First-principles data

trigonal bismuth triiodide (BiI<sub>3</sub>) (P-31m, #162) by r2SCAN+rVV10 => Bi 6s orbital occupancy per atom 2.0, barycentre of the filled part of the Bi 6s band referenced to the valence band edge E<sub>v</sub> -10.00 eV, Bi 6p orbital occupancy per atom 2.3, I 5p orbital occupancy per atom 5.2, barycentre of the filled part of the I 5p band referenced to the valence band edge E<sub>v</sub> -1.28 eV
cubic ScLaF<sub>6</sub> (Fm-3m, #225) by r2SCAN => La 5d orbital occupancy per atom 0.8, barycentre of the filled part of the La 5d band referenced to the valence band edge E<sub>v</sub> -1.50 eV, La 4f orbital occupancy per atom 0.2, barycentre of the filled part of the La 4f band referenced to the valence band edge E<sub>v</sub> -0.87 eV, Sc 3d orbital occupancy per atom 1.0, barycentre of the filled part of the Sc 3d band referenced to the valence band edge E<sub>v</sub> -1.59 eV
trigonal Ni<sub>3</sub>CrSb<sub>4</sub> (P-3m1, #164) by r2SCAN => Sb 5p orbital occupancy per atom 3.5, DOS-weighted average of E − E<sub>F</sub> over occupied Sb 5p states -3.86 eV
tetragonal RhGaNiO<sub>4</sub> (P4<sub>1</sub>22, #91) by r2SCAN+U => Ni 3d orbital occupancy per atom 8.2, barycentre of the filled part of the Ni 3d band referenced to the valence band edge E<sub>v</sub> -3.41 eV, Ga 4s orbital occupancy per atom 0.5, barycentre of the filled part of the Ga 4s band referenced to the valence band edge E<sub>v</sub> -7.31 eV, Ga 4p orbital occupancy per atom 0.7, barycentre of the filled part of the Ga 4p band referenced to the valence band edge E<sub>v</sub> -5.47 eV
IrHBr4 (C2/c) by r2SCAN+rVV10 => Ir 5d orbital occupancy per atom 7.6, barycentre of the filled part of the Ir 5d band referenced to the valence band edge E<sub>v</sub> -2.30 eV, H 1s orbital occupancy per atom 0.6, barycentre of the filled part of the H 1s band referenced to the valence band edge E<sub>v</sub> -6.21 eV, Br 4p orbital occupancy per atom 5.2, barycentre of the filled part of the Br 4p band referenced to the valence band edge E<sub>v</sub> -3.09 eV
monoclinic W<sub>2</sub>O<sub>2</sub>Te<sub>3</sub>Se<sub>4</sub>Cl<sub>8</sub> (Cc, #9) by r2SCAN+U+rVV10 => Te 5p orbital occupancy per atom 3.1, barycentre of the filled part of the Te 5p band referenced to the valence band edge E<sub>v</sub> -3.40 eV, Se 4p orbital occupancy per atom 4.1, barycentre of the filled part of the Se 4p band referenced to the valence band edge E<sub>v</sub> -2.48 eV, Cl 3p orbital occupancy per atom 5.4, barycentre of the filled part of the Cl 3p band referenced to the valence band edge E<sub>v</sub> -3.09 eV
monoclinic Sc<sub>2</sub>Y<sub>2</sub>C<sub>3</sub> (C2/m, #12) by r2SCAN => Y 4d orbital occupancy per atom 1.8, Sc 3d orbital occupancy per atom 1.6, C 2p orbital occupancy per atom 3.5, DOS-weighted average of E − E<sub>F</sub> over occupied C 2p states -1.43 eV
tetragonal InPt<sub>2</sub>MgLi<sub>4</sub> (P-4m2, #115) by r2SCAN => Pt 5d orbital occupancy per atom 9.4, DOS-weighted average of E − E<sub>F</sub> over occupied Pt 5d states -3.05 eV, In 5s orbital occupancy per atom 1.3, DOS-weighted average of E − E<sub>F</sub> over occupied In 5s states -5.95 eV, In 5p orbital occupancy per atom 2.6, DOS-weighted average of E − E<sub>F</sub> over occupied In 5p states -2.83 eV
monoclinic C<sub>16</sub>H<sub>12</sub>I<sub>2</sub>N<sub>4</sub> (P2<sub>1</sub>/c, #14) by r2SCAN+rVV10 => C 2p orbital occupancy per atom 2.8, barycentre of the filled part of the C 2p band referenced to the valence band edge E<sub>v</sub> -5.17 eV, H 1s orbital occupancy per atom 0.7, barycentre of the filled part of the H 1s band referenced to the valence band edge E<sub>v</sub> -6.26 eV, N 2p orbital occupancy per atom 3.4, barycentre of the filled part of the N 2p band referenced to the valence band edge E<sub>v</sub> -4.38 eV
NaAc2NbO6 (P21/c) by r2SCAN => O 2p orbital occupancy per atom 4.8, barycentre of the filled part of the O 2p band referenced to the valence band edge E<sub>v</sub> -1.55 eV
tetragonal Pt<sub>3</sub>NiSc<sub>2</sub>Si<sub>4</sub> (P-4m2, #115) by r2SCAN => Sc 3d orbital occupancy per atom 1.8, DOS-weighted average of E − E<sub>F</sub> over occupied Sc 3d states -2.22 eV, Ni 3d orbital occupancy per atom 8.8, DOS-weighted average of E − E<sub>F</sub> over occupied Ni 3d states -2.52 eV, Pt 5d orbital occupancy per atom 8.9, DOS-weighted average of E − E<sub>F</sub> over occupied Pt 5d states -4.84 eV
tetragonal RhMnV<sub>2</sub> (P4/mmm, #123) by r2SCAN => V 3d orbital occupancy per atom 3.8, DOS-weighted average of E − E<sub>F</sub> over occupied V 3d states -2.24 eV, Mn 3d orbital occupancy per atom 5.8, DOS-weighted average of E − E<sub>F</sub> over occupied Mn 3d states -2.68 eV, Rh 4d orbital occupancy per atom 8.3, DOS-weighted average of E − E<sub>F</sub> over occupied Rh 4d states -3.51 eV
orthorhombic AlPbRbTe<sub>3</sub> (Cmcm, #63) by r2SCAN+rVV10 => Te 5s orbital occupancy per atom 1.7, barycentre of the filled part of the Te 5s band referenced to the valence band edge E<sub>v</sub> -10.78 eV, Te 5p orbital occupancy per atom 4.6, barycentre of the filled part of the Te 5p band referenced to the valence band edge E<sub>v</sub> -2.15 eV
tetragonal yttrium manganese iridium silicide Y$_{2}$MnIr$_{3}$Si$_{4}$ (P$\bar{4}$m2) by r2SCAN => Si 3p orbital occupancy per atom 2.9, DOS-weighted average of E − E<sub>F</sub> over occupied Si 3p states -4.00 eV
rhombohedral germanium monosulfide (GeS) (R3m, #160) by r2SCAN+rVV10 => Ge 4s orbital occupancy per atom 1.9, barycentre of the filled part of the Ge 4s band referenced to the valence band edge E<sub>v</sub> -7.15 eV, Ge 4p orbital occupancy per atom 1.9, S 3p orbital occupancy per atom 4.4, barycentre of the filled part of the S 3p band referenced to the valence band edge E<sub>v</sub> -4.15 eV
rhombohedral Pu<sub>3</sub>ThK<sub>4</sub>Se<sub>8</sub> (R-3m, #166) by r2SCAN+rVV10 => Pu 5f orbital occupancy per atom 5.5, DOS-weighted average of E − E<sub>F</sub> over occupied Pu 5f states -0.99 eV, Se 4p orbital occupancy per atom 4.7, DOS-weighted average of E − E<sub>F</sub> over occupied Se 4p states -3.53 eV
orthorhombic Al<sub>2</sub>Au<sub>7</sub>Ag<sub>2</sub> (Imm2, #44) by r2SCAN => Ag 4d orbital occupancy per atom 9.9, DOS-weighted average of E − E<sub>F</sub> over occupied Ag 4d states -4.65 eV, Au 5d orbital occupancy per atom 9.7, DOS-weighted average of E − E<sub>F</sub> over occupied Au 5d states -4.89 eV, Al 3p orbital occupancy per atom 2.5, DOS-weighted average of E − E<sub>F</sub> over occupied Al 3p states -4.44 eV
VS3 (P21/m) by r2SCAN+rVV10 => V 3d orbital occupancy per atom 3.7, barycentre of the filled part of the V 3d band referenced to the valence band edge E<sub>v</sub> -2.39 eV, S 3p orbital occupancy per atom 4.3, barycentre of the filled part of the S 3p band referenced to the valence band edge E<sub>v</sub> -4.01 eV
hexagonal Ga<sub>3</sub>PtSr<sub>3</sub>Ge<sub>2</sub> (P-62m, #189) by r2SCAN => Pt 5d orbital occupancy per atom 9.1, DOS-weighted average of E − E<sub>F</sub> over occupied Pt 5d states -3.09 eV, Ga 4s orbital occupancy per atom 1.3, DOS-weighted average of E − E<sub>F</sub> over occupied Ga 4s states -6.06 eV, Ga 4p orbital occupancy per atom 2.3, DOS-weighted average of E − E<sub>F</sub> over occupied Ga 4p states -2.81 eV
orthorhombic SnGaMgSc (Pmmm, #47) by r2SCAN => Sn 5s orbital occupancy per atom 1.4, DOS-weighted average of E − E<sub>F</sub> over occupied Sn 5s states -7.87 eV, Sn 5p orbital occupancy per atom 3.2, DOS-weighted average of E − E<sub>F</sub> over occupied Sn 5p states -3.25 eV
Zr5CN4 (R-3m) by r2SCAN => Zr 4d orbital occupancy per atom 2.5, DOS-weighted average of E − E<sub>F</sub> over occupied Zr 4d states -4.19 eV, C 2p orbital occupancy per atom 3.3, DOS-weighted average of E − E<sub>F</sub> over occupied C 2p states -3.46 eV, N 2p orbital occupancy per atom 4.2, DOS-weighted average of E − E<sub>F</sub> over occupied N 2p states -5.21 eV
monoclinic FeSc<sub>2</sub>Y (P2<sub>1</sub>/m, #11) by r2SCAN => Y 4d orbital occupancy per atom 2.3, DOS-weighted average of E − E<sub>F</sub> over occupied Y 4d states -1.37 eV, Sc 3d orbital occupancy per atom 1.8, DOS-weighted average of E − E<sub>F</sub> over occupied Sc 3d states -1.22 eV, Fe 3d orbital occupancy per atom 6.9, DOS-weighted average of E − E<sub>F</sub> over occupied Fe 3d states -2.20 eV
CuCo3Sn2S8 (Imm2) by r2SCAN => Sn 5p orbital occupancy per atom 2.0, S 3p orbital occupancy per atom 4.6, DOS-weighted average of E − E<sub>F</sub> over occupied S 3p states -4.02 eV
BaAu2GeSe2S2 (C2) by r2SCAN+rVV10 => Ge 4p orbital occupancy per atom 2.2, Se 4p orbital occupancy per atom 4.7, barycentre of the filled part of the Se 4p band referenced to the valence band edge E<sub>v</sub> -3.35 eV, S 3p orbital occupancy per atom 4.8, barycentre of the filled part of the S 3p band referenced to the valence band edge E<sub>v</sub> -3.62 eV
MnIn2CrO6 (P1) by r2SCAN+U => Cr 3d orbital occupancy per atom 4.1, barycentre of the filled part of the Cr 3d band referenced to the valence band edge E<sub>v</sub> -2.29 eV, O 2p orbital occupancy per atom 5.0, barycentre of the filled part of the O 2p band referenced to the valence band edge E<sub>v</sub> -3.36 eV
hexagonal Sn<sub>6</sub>V<sub>6</sub>Nb (P6/mmm, #191) by r2SCAN => Nb 4d orbital occupancy per atom 4.5, DOS-weighted average of E − E<sub>F</sub> over occupied Nb 4d states -2.00 eV, V 3d orbital occupancy per atom 4.0, DOS-weighted average of E − E<sub>F</sub> over occupied V 3d states -1.82 eV, Sn 5s orbital occupancy per atom 1.4, DOS-weighted average of E − E<sub>F</sub> over occupied Sn 5s states -8.01 eV
monoclinic MnTeS<sub>2</sub> (P2/m, #10) by r2SCAN+rVV10 => Mn 3d orbital occupancy per atom 5.3, DOS-weighted average of E − E<sub>F</sub> over occupied Mn 3d states -3.87 eV, Te 5s orbital occupancy per atom 1.9, DOS-weighted average of E − E<sub>F</sub> over occupied Te 5s states -11.23 eV, Te 5p orbital occupancy per atom 4.0, DOS-weighted average of E − E<sub>F</sub> over occupied Te 5p states -2.83 eV
Y2Pd3PtAl4 (P-4m2) by r2SCAN => Al 3p orbital occupancy per atom 2.2, DOS-weighted average of E − E<sub>F</sub> over occupied Al 3p states -3.04 eV
hexagonal Ni<sub>2</sub>HfAs (P6<sub>3</sub>/mmc, #194) by r2SCAN => As 4p orbital occupancy per atom 3.9, DOS-weighted average of E − E<sub>F</sub> over occupied As 4p states -4.97 eV
monoclinic Sc<sub>6</sub>Si<sub>2</sub>BiSe<sub>3</sub> (C2/m, #12) by r2SCAN => Sc 3d orbital occupancy per atom 1.8, DOS-weighted average of E − E<sub>F</sub> over occupied Sc 3d states -2.63 eV, Si 3p orbital occupancy per atom 3.4, DOS-weighted average of E − E<sub>F</sub> over occupied Si 3p states -1.97 eV, Bi 6s orbital occupancy per atom 1.6, DOS-weighted average of E − E<sub>F</sub> over occupied Bi 6s states -11.43 eV
tetragonal AgCu<sub>4</sub>La<sub>2</sub>Ge<sub>3</sub> (P-4m2, #115) by r2SCAN => La 5d orbital occupancy per atom 2.3, DOS-weighted average of E − E<sub>F</sub> over occupied La 5d states -2.57 eV, La 4f orbital occupancy per atom 0.2, DOS-weighted average of E − E<sub>F</sub> over occupied La 4f states -1.90 eV, Cu 3d orbital occupancy per atom 9.7, DOS-weighted average of E − E<sub>F</sub> over occupied Cu 3d states -3.27 eV
orthorhombic Ti<sub>2</sub>Ba<sub>2</sub>O<sub>5</sub> (Pmmm, #47) by r2SCAN+U => Ba 5p orbital occupancy per atom 5.9, DOS-weighted average of E − E<sub>F</sub> over occupied Ba 5p states -13.18 eV, Ti 3d orbital occupancy per atom 2.1, DOS-weighted average of E − E<sub>F</sub> over occupied Ti 3d states -4.25 eV, O 2p orbital occupancy per atom 5.0, DOS-weighted average of E − E<sub>F</sub> over occupied O 2p states -4.85 eV